Calculated properties

otherwise unpassivated Si(001)-(2×1), reaction H* + H* → H2(g) (recombinative desorption) at neighbouring atoms of two dimers in one row (Si-H and Si-H), periodic surface cell, 2.36 nm² by r²SCAN+rVV10 (remark: a bare dimer is flat rather than buckled in some state; the reference surface relaxed to a lower form) → transition-state interatomic distance of the H–H bond made in the reaction 0.82 angstrom, R(Si-H) in the transition-state geometry, shorter of the two bonds broken 2.20 angstrom, transition-state interatomic distance of the Si–H bond broken in the reaction, larger of two values 2.21 angstrom, lower bound on ν_imag at the transition state 294 cm⁻¹
β2 phase of the otherwise clean GaAs(001)-(2×4) surface, reaction H* + H* → H2(g) (recombinative desorption) at a threefold atom at the trench's edge and the dimer atom that it bears (Ga-H and As-H), periodic surface cell, 2.55 nm² by r²SCAN+rVV10 → transition-state interatomic distance of the H–H bond made in the reaction 1.20 angstrom, TS bond length of the Ga–H bond that is cleaved 1.69 angstrom, TS bond length of the As–H bond that is cleaved 1.80 angstrom, lower bound on ν_imag at the transition state 1204 cm⁻¹
H-covered diamond(001)-2×1, reaction H(g) + H* → H2(g) (abstraction by a radical) at a surface C atom, 1.01 nm² cell by r²SCAN+rVV10 → transition-state interatomic distance of the H–H bond made in the reaction 0.90 angstrom, TS bond length of the C–H bond that is cleaved 1.41 angstrom, lower bound on ν_imag at the transition state 911 cm⁻¹
unrelaxed (coherent) Si0.75Ge0.25(001)-(2×1) layer with the in-plane lattice of Si, −1.0% strain, H-terminated surface, reaction H* + H* → H2(g) (recombinative desorption) at neighbouring atoms of two dimers in one row (Ge-H and Ge-H), periodic surface cell, 2.36 nm² by r²SCAN+rVV10 (remark: one random arrangement of the alloy) → transition-state interatomic distance of the H–H bond made in the reaction 0.78 angstrom, R(Ge-H) in the transition-state geometry, shorter of the two bonds broken 2.41 angstrom, transition-state interatomic distance of the Ge–H bond broken in the reaction, larger of two values 2.41 angstrom, lower bound on ν_imag at the transition state 168 cm⁻¹
H-covered Si(001)-2×1, with one P atom just under the site, reaction H* + H* → H2(g) (recombinative desorption) at neighbouring atoms of two dimers in one row (Si-H and Si-H), 2.36 nm² cell by r²SCAN+rVV10 → transition-state interatomic distance of the H–H bond made in the reaction 1.01 angstrom, R(Si-H) in the transition-state geometry, shorter of the two bonds broken 1.80 angstrom, transition-state interatomic distance of the Si–H bond broken in the reaction, larger of two values 1.81 angstrom, lower bound on ν_imag at the transition state 911 cm⁻¹
otherwise clean (10-10)-oriented Al0.5Ga0.5N surface, reaction H* + H* → H2(g) (recombinative desorption) at two bonded surface atoms (Ga-H and N-H), periodic surface cell, 1.27 nm² by r²SCAN+rVV10 (remark: one random arrangement of the alloy) → transition-state interatomic distance of the H–H bond made in the reaction 0.94 angstrom, TS bond length of the Ga–H bond that is cleaved 1.87 angstrom, TS bond length of the N–H bond that is cleaved 1.57 angstrom, lower bound on ν_imag at the transition state 1185 cm⁻¹
H-terminated Si(001)-(2×1) with a single C atom as the dimer partner of the first atom, reaction H* + H* → H2(g) (recombinative desorption) at neighbouring atoms of two dimers in one row (Si-H and Si-H), periodic surface cell, 2.36 nm² by r²SCAN+rVV10 → transition-state interatomic distance of the H–H bond made in the reaction 0.80 angstrom, R(Si-H) in the transition-state geometry, shorter of the two bonds broken 2.31 angstrom, transition-state interatomic distance of the Si–H bond broken in the reaction, larger of two values 2.32 angstrom, lower bound on ν_imag at the transition state 285 cm⁻¹
H-terminated Ge(001)-(2×1) with a single Ga atom as the dimer partner of the first atom, reaction H* + H* → H2(g) (recombinative desorption) at neighbouring atoms of two dimers in one row (Ge-H and Ge-H), Ga not H-terminated, 2.56 nm² slab cell by r²SCAN+rVV10 → transition-state interatomic distance of the H–H bond made in the reaction 0.94 angstrom, R(Ge-H) in the transition-state geometry, shorter of the two bonds broken 1.93 angstrom, transition-state interatomic distance of the Ge–H bond broken in the reaction, larger of two values 1.93 angstrom, lower bound on ν_imag at the transition state 233 cm⁻¹
H-covered Si(001)-2×1, with its top three layers of Ge, reaction H* + H* → H2(g) (recombinative desorption) at the two atoms of one dimer (Ge-H and Ge-H), periodic surface cell, 2.36 nm² by r²SCAN+rVV10 (remark: other bonds change too; the surface rearranged as it relaxed) → transition-state interatomic distance of the H–H bond made in the reaction 1.07 angstrom, R(Ge-H) in the transition-state geometry, shorter of the two bonds broken 1.72 angstrom, transition-state interatomic distance of the Ge–H bond broken in the reaction, larger of two values 2.00 angstrom, lower bound on ν_imag at the transition state 1219 cm⁻¹
H-terminated Ge(110), reaction H* + H* → H2(g) (recombinative desorption) at two top atoms that surface each other across a trough (Ge-H and Sn-H), periodic surface cell, 1.36 nm² by r²SCAN+rVV10 → transition-state interatomic distance of the H–H bond made in the reaction 0.77 angstrom, TS bond length of the Ge–H bond that is cleaved 2.30 angstrom, TS bond length of the Sn–H bond that is cleaved 2.75 angstrom, lower bound on ν_imag at the transition state 170 cm⁻¹
a-Si2N2O surface with 1.7 NH2 nm⁻², 3.4 OH nm⁻² and 3.4 NH nm⁻², reaction O-H* + SiH4 → O-SiH3* + H2, simulation cell cross-section 1.18 nm² by r²SCAN+rVV10 (remark: one patch of a glass that a learned potential made; the slab has a lower form) → H-H separation at the saddle point (bond formed in the reaction) 1.27 angstrom, dTS(Si–O) of the bond formed in the reaction 1.79 angstrom, dTS(O–H) of the bond cleaved in the reaction 1.07 angstrom, dTS(Si–H) of the bond cleaved in the reaction 1.83 angstrom, TS imaginary frequency (lower bound) 906 cm⁻¹, ZPE contribution to the energy of the transition state measured from the separated reactants -0.05 eV
amorphous SiO2 with 4.1 OH per nm², reaction O-H* + SiH2(NHtBu)2 → O-SiH(NHtBu)2* + H2 (first ligand exchange), 1.45 nm² cell by r²SCAN+rVV10 (remark: one patch of a glass that a learned potential made) → H-H distance at the transition state (a bond that the reaction forms) 1.17 Å, TS bond length of the new Si-O bond 1.90 angstrom, TS bond length of the scissile O-H bond 1.11 angstrom, TS bond length of the scissile Si-H bond 1.68 angstrom, lower bound on the magnitude of the TS imaginary frequency 998 cm⁻¹
otherwise clean GaP(001)-2×4 with mixed dimers, reaction H* + H* → H2(g) (recombinative desorption) at the two atoms of one dimer (Ga-H and P-H), 2.36 nm² cell by r²SCAN+rVV10 (remark: the surface rearranged as it relaxed) → transition-state interatomic distance of the H–H bond made in the reaction 1.11 angstrom, TS bond length of the Ga–H bond that is cleaved 1.71 angstrom, TS bond length of the P–H bond that is cleaved 1.71 angstrom, lower bound on ν_imag at the transition state 1135 cm⁻¹
pristine Ru(0001) surface, reaction H2 → H* + H* (dissociative adsorption), periodic surface cell, 1.01 nm² by r²SCAN+rVV10 → TS bond length of the H–H bond that is cleaved 1.16 angstrom, lower bound on ν_imag at the transition state 712 cm⁻¹
otherwise Cl-covered Ge(001)-2×1, reaction H* + H* → H2(g) (recombinative desorption) at the two atoms of one dimer (Ge-H and Ge-H), 2.56 nm² cell by r²SCAN+rVV10 → transition-state interatomic distance of the H–H bond made in the reaction 0.97 angstrom, R(Ge-H) in the transition-state geometry, shorter of the two bonds broken 1.80 angstrom, transition-state interatomic distance of the Ge–H bond broken in the reaction, larger of two values 1.93 angstrom, lower bound on ν_imag at the transition state 999 cm⁻¹
Si(001) surface with a 2×1 surface unit cell and H termination, reaction H* + H* → H2(g) (recombinative desorption) at neighbouring atoms of two dimers in one row (Si-H and Sn-H), periodic surface cell, 2.36 nm² by r²SCAN+rVV10 → transition-state interatomic distance of the H–H bond made in the reaction 0.79 angstrom, TS bond length of the Si–H bond that is cleaved 2.25 angstrom, TS bond length of the Sn–H bond that is cleaved 2.56 angstrom, lower bound on ν_imag at the transition state 53 cm⁻¹
otherwise clean Si(001)-2×1 with one As atom in the nearest like top site not bonded to the site, reaction H* + H* → H2(g) (recombinative desorption) at the two atoms of one dimer (Si-H and Si-H), periodic surface cell, 2.36 nm² by r²SCAN+rVV10 → transition-state interatomic distance of the H–H bond made in the reaction 0.97 angstrom, R(Si-H) in the transition-state geometry, shorter of the two bonds broken 1.68 angstrom, transition-state interatomic distance of the Si–H bond broken in the reaction, larger of two values 2.08 angstrom, lower bound on ν_imag at the transition state 863 cm⁻¹
amorphous Al2O3 with 7.2 OH/nm², reaction O-H* + HBpin → O-B(pin)* + H2 (HBpin = pinacolborane), simulation cell cross-section 1.11 nm² by r²SCAN+rVV10 (remark: one patch of a glass that a learned potential made; other bonds change too; the slab has a lower form) → H-H separation at the saddle point (bond formed in the reaction) 1.00 angstrom, dTS(B–O) of the bond formed in the reaction 1.45 angstrom, dTS(O–H) of the bond cleaved in the reaction 1.22 angstrom, dTS(B–H) of the bond cleaved in the reaction 1.42 angstrom, TS imaginary frequency (lower bound) 574 cm⁻¹, ZPE contribution to the energy of the transition state measured from the separated reactants -0.06 eV
hydrogen-covered silicon (001)-2×1 surface with a single subsurface antimony atom immediately under the reacting site, reaction H* + H* → H2(g) (recombinative desorption) at neighbouring atoms of two dimers in one row (Si-H and Si-H), periodic surface cell, 2.36 nm² by r²SCAN+rVV10 (remark: its electronic state is in doubt) → transition-state interatomic distance of the H–H bond made in the reaction 0.92 angstrom, R(Si-H) in the transition-state geometry, shorter of the two bonds broken 1.86 angstrom, transition-state interatomic distance of the Si–H bond broken in the reaction, larger of two values 1.87 angstrom, lower bound on ν_imag at the transition state 449 cm⁻¹
clean NiAl(110), reaction H2 → H* + H*, simulation cell cross-section 0.92 nm² by r²SCAN+rVV10 → H-H distance at the transition state, for a bond that the reaction breaks 1.21 angstrom, TS imaginary frequency (lower bound) 914 cm⁻¹, ZPE contribution to the energy of the transition state measured from the separated reactants 0.02 eV
H-precovered AlN(0001), reaction site excepted, reaction NH2* + H* → NH* + H2(g) (elimination from an adsorbed fragment; the group's H leaves with the other site's H) at two neighbouring top atoms (Al-NH2 and Al-H), three-quarters of the surface atoms H-terminated, A = 1.00 nm² per cell by r²SCAN+rVV10 (remark: the surface rearranged as it relaxed) → transition-state interatomic distance of the H–H bond made in the reaction 0.87 angstrom, TS bond length of the N–H bond that is cleaved 1.66 angstrom, TS bond length of the Al–H bond that is cleaved 1.81 angstrom, lower bound on ν_imag at the transition state 653 cm⁻¹
H-terminated Al0.25Ga0.75N(0001), reaction H* + H* → H2(g) (recombinative desorption) at two neighbouring top atoms (Ga-H and Ga-H), three-quarters of the surface atoms H-terminated, A = 1.04 nm² per cell by r²SCAN+rVV10 (remark: one random arrangement of the alloy) → transition-state interatomic distance of the H–H bond made in the reaction 0.78 angstrom, R(Ga-H) in the transition-state geometry, shorter of the two bonds broken 2.40 angstrom, transition-state interatomic distance of the Ga–H bond broken in the reaction, larger of two values 2.41 angstrom, lower bound on ν_imag at the transition state 394 cm⁻¹
otherwise clean Ge(001)-2×1 with one B atom as the first atom's dimer partner, reaction H* + H* → H2(g) (recombinative desorption) at neighbouring atoms of two dimers in one row (Ge-H and Ge-H), periodic surface cell, 2.56 nm² by r²SCAN+rVV10 → transition-state interatomic distance of the H–H bond made in the reaction 1.00 angstrom, R(Ge-H) in the transition-state geometry, shorter of the two bonds broken 1.86 angstrom, transition-state interatomic distance of the Ge–H bond broken in the reaction, larger of two values 1.89 angstrom, lower bound on ν_imag at the transition state 682 cm⁻¹
amorphous Si3N4 with 4.3 NH2 and 4.3 NH per nm², reaction N-H* + AlHMe2 → N-AlMe2* + H2 (AlHMe2 = hydridodimethylaluminium), 1.16 nm² cell by r²SCAN+rVV10 (remark: one patch of a glass that a learned potential made; the slab has a lower form) → H-H separation at the saddle point (bond formed in the reaction) 0.95 angstrom, dTS(Al–N) of the bond formed in the reaction 1.84 angstrom, dTS(N–H) of the bond cleaved in the reaction 1.41 angstrom, dTS(Al–H) of the bond cleaved in the reaction 1.77 angstrom, TS imaginary frequency (lower bound) 485 cm⁻¹, ZPE contribution to the energy of the transition state measured from the separated reactants 0.00 eV